[PBEsol+U] BaHfV2O8 in P-3m1 (remark: without LO-TO splitting): maximum zone-center phonon frequency (no LO-TO splitting) = 972 1/cm
[HSE06+D3(BJ)] Hg6SeS5 in P1 (remark: doubtful: it includes the strain energy of another functional's geometry): mixing enthalpy with respect to P3221 HgSe and P3221 HgS = 3.368 meV per atom